compound; system; functional; remark; lattice thermal conductivity at 300 K (free paths limited by boundaries to 20 nm) [W/(m K)]; lattice thermal conductivity at 300 K (free paths limited by boundaries to 100 nm) [W/(m K)]; lattice thermal conductivity at 300 K (free paths limited by boundaries to 1000 nm) [W/(m K)]
3C-carborundum; vanadium dopant on a carbon site, defect charge +3, off-center V resembling an interstitial next to a vacancy, scattering by free carriers excluded, 1e20 defects per cm³; HSE06 (partly with r2SCAN force constants) + T-matrix and Boltzmann transport; "the same calculation in r2SCAN missed its lab check on dopants that give free carriers; the defect's scattering is probably a little low; may not be converged in the phonon mesh"; 24.9; 46.0; 71.8